Formula; Space group; Case; Theory; Result
Pd2Ni2PtLa; Cmmm; -; AM05; density of states within about 0.4 eV of the Fermi level 1.012 states/eV per atom
VMoS3Te; P-6m2; neutral S on the Te site (S_{Te}), 36-site supercell; HSE06+D3(BJ); "density of states within about 0.4 eV of the Fermi level 0.133 states/eV per atom; spin polarisation near the Fermi level 31.63 %; net spin moment of the cell 6.462 μB; largest spin moment on one atom 1.204 μB"
Ag8AuPt2; C2/m; (001) slab, film thickness 12.2 Å; r²SCAN; density of states within about 0.2 eV of the Fermi level 0.302 states/eV per atom
ZrRh8Sb2; Immm; -; PET-OMAD-S (machine-learned potential); bulk modulus 189 GPa
In2CuAgSe4; I-42m; (100) slab, film thickness 14.8 Å; r²SCAN; electron affinity 5.3 eV
Mn2YB2; I4/mmm; (100) slab, film thickness 5.1 Å; GGA-PBEsol; "mean distance to the nearest neighbour 2.161 Å; distance between the film's outermost nuclei 3.461 Å; shortest distance between two atoms 1.880 Å"
Ga2Se5; C2/m; -; r²SCAN+D4; mean electron mass 0.24 electron masses
BiScO3; P21/c; (001) slab, film thickness 11.3 Å; HISS; calculated band gap 4.6 eV
ordered Fe3Si0.25Ge0.75; Pm-3m; -; MS2; energy of formation -0.2 eV per atom
Ru2YLaSi2; P4mm; -; SCAN; density of states within about 0.4 eV of the Fermi level 0.594 states/eV per atom
GaCrTaC; P-6m2; -; GGA-PBEsol; "density of states within about 0.4 eV of the Fermi level 0.660 states/eV per atom; largest spin moment on one atom 0.000 μB"
MoZr2SnS8; C2/m; neutral Sn on the Zr site (Sn_{Zr}), 24-site supercell; r²SCAN; density of states within about 0.4 eV of the Fermi level 0.348 states/eV per atom